DFT results

We ran HSE06 on substitutional iron (Fe_Ga) with additional hydrogen near the a-SiO2/a-InGaZnO4 heterointerface (2.6 Å into the a-InGaZnO4 from interface 1) (remark: one site in one model) and found that its total spin magnetisation in charge state +1 is 5 Bohr magnetons and its maximum Hirshfeld spin moment on a single atom (Fe), charge state +1 is 4.14 Bohr magnetons.
We ran one-shot HSE06 on r2SCAN+rVV10 orbitals and geometries on a free-standing 4-cation-layer film of hexagonal P-3m1 La2O3 with (0001) faces (hkl for a 3.9 × 3.9 × 6.1 Å cell, 2×2 in-plane cell, +1 NH3 per face per 53 Å²) (remark: not checked against measurements) and found that its surface energy σ (mean of both faces, relative to the crystal and free NH3 at 0 K) is 0.59 J m⁻², its energy relative to bulk hexagonal (P-3m1) phase and free NH3 at 0 K is 244.8 meV per cation and its binding energy per adsorbed NH3 relative to the pristine film (negative for favorable binding) is -0.450 eV.
We ran RPBE//rev-vdW-DF2 on the reaction Co(acac)2* → Co(CH3C(O)CHC(CH2)O)(acac)* + H* on Co/Si-terminated CoSi(100) precovered with 20.5 Co per nm² (1.56 nm² cell, acac: acetylacetonate) (remark: may include the slab's own magnetism) and found that its reaction barrier measured from the adsorbed reactant is 0.81 eV, its ETS relative to the gas-phase reactant is 0.64 eV and its change in apparent activation energy relative to the clean surface, both measured from the gas phase is 0.01 eV.
We ran LAK on r2SCAN geometries on an O atom (bonded to 2 In and 1 Zn; to 3 In and 1 Zn without the defect; 3.45 Å from the defect) at interstitial H (charge -1; as a hydroxyl; nearest metals In at 2.6 Å, Zn at 2.8 Å, In at 2.8 Å, In at 2.9 Å and In at 3.0 Å) in a-InGaZnO (In:Ga:Zn = 3:1:1) (remark: such values missed their lab check; a learned potential made the glass; it may ionize in a larger cell; metals trap two of the electrons, and in HSE06 such forms are almost never as stable as charge +1; includes a lasting rearrangement of the glass) and found that its nuclear quadrupole coupling constant C_Q of ¹⁷O is 1.96 MHz.
We ran PBEsol ΔSCF on r2SCAN+rVV10 geometries on a surface Mo atom (bonded to H and 10 Mo, and to Si of the adsorbate; level with the adsorbate-free surface's top heavy atom; one of 2 alike) beside reacted SiH3 (split into SiH (on Mo) and 2 × H (on Mo)) on clean (110) surface of molybdenum (adsorbed at an areal density of 0.89/nm²) (remark: its lab check passed, but had no case like this; other products may be lower) and found that its Mo 3d5/2 BE (vs. EF, one-point calibration to experiment) is 227.67 eV and its Mo 3d5/2 chemical shift referenced to the substrate's own Mo 3d5/2 line is -0.22 eV.
When layered hexagonal AlN alloyed with Zn and Hf (8.33% and 8.33% of the cation sublattice, respectively), flat layers imposed (epitaxial constraint: wurtzite-phase (0001), biaxial strain 0%, single quasirandom configuration, Al40Zn4Hf4N48) is calculated with r2SCAN+rVV10, the effective coordination number of Al is 3.5, the mean bond length at Al sites is 1.832 angstrom, the effective coordination number of Zn is 3.4, the mean bond length at Zn sites is 1.938 angstrom, the effective coordination number of Hf is 4.2 and the mean bond length at Hf sites is 2.008 angstrom.
When a Ga atom (bonded to 4 O and 1 H; to 4 O without the defect; 1.86 Å from the defect) at an O vacancy holding one H (charge +1; as H on metal; the missing O was bonded to 2 Ga and 1 Zn; nearest metals Ga at 1.8 Å, Ga at 1.9 Å, Zn at 2.6 Å, Zn at 2.9 Å and Ga at 3.3 Å) in amorphous Ga-Zn mixed oxide with a molar Ga-to-Zn ratio of 1:1 is calculated with HSE06 on r2SCAN geometries (remark: such values missed their lab check; a learned potential made the glass), the ⁷¹Ga quadrupole coupling constant (C_Q) is -23.2 MHz.
When Ca_Ga in beta-gallium oxide (C2/m, No. 12) (charge 0, spin 1/2, on the Ga site with 6 O at a mean 2.00 Å, about C1 symmetry, nucleus: O with 2 Ga at 1.91 to 2.07 Å and 1 Ca at 2.32 Å, with the most spin) is calculated with HSE06, the isotropic ¹⁷O hyperfine constant A_iso is -54.6 MHz, the ¹⁷O dipolar hyperfine coupling T (A∥ = a_iso + 2T) is -126 MHz, the CQ(¹⁷O) is -14.2 MHz, the quadrupolar asymmetry parameter ηQ is 0.57, the spin-up minus spin-down electron count in the atom's Voronoi cell is 0.855 electrons and the spin-up minus spin-down s occupation in the atom's PAW sphere is 0.013 electrons.
When the reaction Al(iPr-amd)(C2H5)2* → Al(iPr-amd)(C2H5)* + C2H5* on Al-terminated Ni2Al3(10-11) (iPr-amd: N,N'-diisopropylacetamidinate) is calculated with rev-vdW-DF2 (remark: this method puts whole depositions too far uphill), the surface reaction energy ΔE, each adsorbate in its own cell is -1.00 eV.
We ran HSE06 ΔSCF on r2SCAN+rVV10 geometries on an O atom (in a molecule with no bond to the surface; bonded to C; accepting 2 H bonds from O) of intact adsorbed 2,2,6,6-tetramethyl-3,5-heptanedione (enol) on hydroxylated α-Al2O3(0001) (15.3 bridging OH/nm²) (adsorbed at an areal density of 0.73/nm²) (remark: not checked against measurements) and found that its core-level O 1s binding-energy shift (relative to O bonded to C in gaseous Hthd) is -0.49 eV.
When Ar at a vacancy trap on the N sublattice of ditantalum nitride (Ta2N) (P-31m, No. 162) (the lowest of the inequivalent N sites, Ar next to 4 Ta and 2 N, host Ta displaced off the lattice sites, including the vacancy's formation, Ar taken from Ar gas, removed N referred to the pure element) is calculated with r2SCAN (remark: not checked against measurements), the energy of solution ΔE_sol (ZPE not included) is 13.92 eV and the ZPE-corrected solution energy is 13.98 eV.
We ran PBEsol ΔSCF on r2SCAN geometries on the Be_C–H_i complex in carbon (C) (Fd-3m, No. 227) (charge -1, atom: C with 3 C at 1.51 Å and 1 Be at 1.59 Å, 1.6 Å from the defect) (remark: such values missed their lab check; one k-point can split like atoms by about 0.3 eV) and found that its C 1s core-level shift relative to the perfect crystal is -3.06 eV.
We ran HSE06 on r2SCAN geometries on a Zn atom (neighbours O at 1.93, 1.95 and 1.98 Å; H at 1.65 Å; nearest metal Zn at 2.77 Å; 1.65 Å from the defect) at interstitial H (charge -1; as H on metal; nearest metals Zn at 1.7 Å, In at 2.0 Å, Zn at 2.7 Å, In at 2.8 Å and Zn at 2.9 Å) in amorphous In-Zn mixed oxide with a molar In-to-Zn ratio of 1:2 (remark: such values missed their lab check; a learned potential made the glass; usually not the lowest form at this charge; includes a lasting rearrangement of the glass) and found that its ⁶⁷Zn C_Q is 13.6 MHz and its ηQ is 0.11.
When the reaction GeCl2(g) + H* → GeHCl2* (insertion in a surface bond) at a surface Sn atom next to Ge on H-passivated Ge(001)-(2×1) (2.56 nm² slab cell) is calculated with transition-state theory on HSE06-D3(BJ)//r2SCAN+rVV10 (remark: not checked against measurements), the log₁₀ of the rate of crossing the barrier from the gas, per free site, in s⁻¹, at p = 1 Torr and T = 300 °C is -0.3, the log₁₀ of the rate of crossing the barrier from the gas, per free site, in s⁻¹, at p = 1 Torr and T = 400 °C is 0.0, the log₁₀ of the rate of crossing the barrier from the gas, per free site, in s⁻¹, at p = 1 Torr and T = 500 °C is 0.2, the log₁₀ of the first-order rate constant for reaction from the adsorbed state, in s⁻¹, at 300 °C is 3.6, the log₁₀ of the first-order rate constant for reaction from the adsorbed state, in s⁻¹, at 400 °C is 5.0 and the log₁₀ of the first-order rate constant for reaction from the adsorbed state, in s⁻¹, at 500 °C is 6.0.
We ran HSE06 on the V_Ge–F_i complex in germanium (Ge) (at the measured lattice, charge -1, spin 1, about Cs symmetry, nucleus: Ge with 4 Ge at 2.45 to 2.50 Å, 2.5 Å from the atom with the most spin, mean of 2 alike) (remark: the ground state is unsure; probably depends on the cell's size) and found that its spin-up minus spin-down electron count in the atom's Voronoi cell is 0.044 electrons, its spin-up minus spin-down s occupation in the atom's PAW sphere is 0.005 electrons, its site-projected net spin of p character (PAW sphere) is 0.013 electrons and its d-projected spin magnetization within the atom's PAW sphere is 0.003 electrons.
When an O atom (bonded to 3 In and 1 Zn; 3.01 Å from the defect) at an O vacancy with one H 3.4 Å away (charge -1; as H on metal; the missing O was bonded to 1 In, 1 Ga and 2 Zn; the metals nearest to the vacant site are In at 1.4 Å, In at 2.1 Å, In at 2.1 Å, Zn at 3.0 Å and Ga at 3.4 Å) in a-InGaZnO (In:Ga:Zn = 4:2:3) is calculated with r2SCAN (remark: not checked against measurements; a learned potential made the glass; metals trap two of the electrons, and in HSE06 such forms are almost never as stable as charge +1; without the cell's charged background, about 0.2 eV higher per unit of positive charge; with the core hole its sign may differ), the initial-state contribution to the O 1s binding energy shift from the average over O atoms in the defect-free film is -0.61 eV and the O 1s BE shift (initial state only, same atom, defective minus pristine) is -0.46 eV.
When an N atom (bonded to 4 Ti at 1.99 to 2.19 Å; 3.6 Å from the defect's centre; in the electrode's outer plane) at interstitial O (2.5 Å into the monoclinic ZrO2(010) from the electrode's outer plane) in a stack of stack of ZrO2 (monoclinic, (010) orientation) between TiN(001) electrodes with its oxygen content raised by 5.5 atoms/nm² is calculated with r2SCAN (remark: one small model of the interface; includes a wider rearrangement of the stack; atoms move off their sites), the ground-state Bader charge of N is -1.59 e.
When cleavage fracture along a (0001) sheet of He_i defects in cobalt (Co) (P6_3/mmc, No. 194) (Γ_He = 4.78 nm⁻² (1 per 4 primitive 2D cells), cell charge q = 0, cleaved between atomic planes spaced by 1.98 Å) is calculated with PBEsol, the cohesive stress at a rigid separation of 2.2 Å is 4.48 GPa.
When Al(CH3)Cp adsorbed on Al-terminated D023-ZrAl3(110) is calculated with rev-vdW-DF2 (remark: some starts fell apart, so it may be short-lived), the net Bader charge of the adsorbate is -0.44 e, the Δφ on adsorption at 1.47 nm² per adsorbate is -0.28 eV and the harmonic ν_max of the adsorbate is 3140 1/cm.
When the first transition state in the aqueous oxidation of the Si-As bond of SiH2(OH)-AsH2 (a cluster model of arsenic-doped silicon) by H2O2 with F⁻ (3 further explicit waters, etchant at 1 mol/L, its parts already together, multistep oxidation; at this point: Si-F forms) is calculated with B3LYP-D4/C-PCM, the Si–As(leaving group) distance is 2.377 angstrom, the modulus of the imaginary frequency ωi is 96 1/cm, the forming Si–F bond distance is 2.269 angstrom and the bond angle between the attacking and departing groups is 80 deg.
We ran PBEsol on r2SCAN geometries on Ti migration by the interstitial mechanism in Ta2C (P-3m1) (remark: not checked against measurements; a lower, disordered structure isn't counted) and found that its Em in the (001) plane is 2.23 eV, its upper bound on the migration barrier for three-dimensional diffusion is 3.06 eV and its dissolution energy of Ti at the rate-limiting saddle point (reference: bulk titanium) is 8.80 eV.
We ran HSE06 on r2SCAN+rVV10 geometries on wurtzite AlN with Mg on 8.33% of the cation sites and Si on 8.33% of the cation sites ((0001) film at 0% biaxial strain, one quasi-random Al40Mg4Si4N48 cell, lowest unconstrained path found for polarization reversal in 48 formula units) (remark: not checked against measurements) and found that its polarization switching barrier is 80.1 meV per formula unit.
When a cluster of 3 zinc atoms on a silanized, (101)-oriented α-cristobalite SiO2 substrate with 2.4 trimethylsilyloxy and 2.4 OH groups per square nanometre (lowest-energy non-flat-lying structure) is calculated with r2SCAN+rVV10 (remark: an atom lies within the surface), the shortest Zn-Zn distance in the cluster is 2.70 angstrom, the shortest bond length to surface H is 2.84 angstrom, the Bader net charge on the supported cluster (positive = electron-deficient) is 0.10 e, the net Hirshfeld spin moment of the cluster is 0.0 Bohr magnetons and the energy to detach the cluster from the support with its shape held frozen (positive if bound) is 0.52 eV.
We ran HSE06 on r2SCAN+rVV10 geometries on the 180° domain wall on (010) in polar orthorhombic (Pca21) Hf0.964Y0.018Nb0.018O2 (with the tetragonal pattern reversed and the polar layers in register, which is locally Pbca, one random arrangement of 168 sites) (remark: not checked against measurements) and found that its domain wall energy is -12 mJ/m².